First-principles data

Compound & Space group & Case & Method & Result \\
\hline
C15 PuPt$_{2}$ & - & - & HISS & average DOS within approximately ±0.2 eV of the Fermi level 0.664 states/eV per atom; electron spin polarization in an energy window around E$_{F}$ 61.49 %; maximum atom-resolved spin moment 4.984 μ_B \\
MgTiAg4 & Cmmm & -0.75% uniaxial strain along [100] & vdW-DF-cx & average DOS within approximately ±0.2 eV of the Fermi level 0.485 states/eV per atom \\
NbV$_{2}$Pb$_{6}$ & C222, #21 & - & DFT (r2SCAN) & average DOS within approximately ±0.2 eV of the Fermi level 0.650 states/eV per atom; electron spin polarization in an energy window around E$_{F}$ 18.68 %; maximum atom-resolved spin moment 2.696 μ_B \\
L10 NbIr & - & +2% strain along [001], no Poisson relaxation & DFT (r2SCAN) & average DOS within approximately ±0.2 eV of the Fermi level 0.824 states/eV per atom; mean carrier speed at the Fermi energy 6.255 10⁵ m/s; uniaxial tensile stress (negative in compression) 8.949 GPa \\
MnFe$_{5}$CoNi & Immm, #71 & -1.5% isotropic strain within the (001) plane & DFT (PBEsol) & average DOS within approximately ±0.2 eV of the Fermi level 1.186 states/eV per atom; electron spin polarization in an energy window around E$_{F}$ -4.53 %; maximum atom-resolved spin moment 2.389 μ_B; total energy per atom referenced to zero strain 3.319 meV per atom; average in-plane stress (σ$_{xx}$ + σ$_{yy}$)/2 (tensile > 0) -3.018 GPa \\
Pd$_{6}$CoAl$_{2}$ & Fmmm, #69 & +2% isotropic strain within the (001) plane & DFT (PBEsol) & average DOS within approximately ±0.2 eV of the Fermi level 0.805 states/eV per atom; electron spin polarization in an energy window around E$_{F}$ -59.05 %; maximum atom-resolved spin moment 1.751 μ_B; total energy per atom referenced to zero strain 6.090 meV per atom; average in-plane stress (σ$_{xx}$ + σ$_{yy}$)/2 (tensile > 0) 3.387 GPa \\
α-TiAu & - & uniaxial strain ε = -1.6% along [001] & DFT (PBEsol) & average DOS within approximately ±0.2 eV of the Fermi level 0.520 states/eV per atom; mean carrier speed at the Fermi energy 3.953 10⁵ m/s; total energy per atom referenced to zero strain 1.689 meV per atom; uniaxial tensile stress (negative in compression) -2.197 GPa \\
CoPt$_{2}$PdSi$_{4}$ & Pm, #6 & - & BLYP & average DOS within approximately ±0.2 eV of the Fermi level 0.277 states/eV per atom \\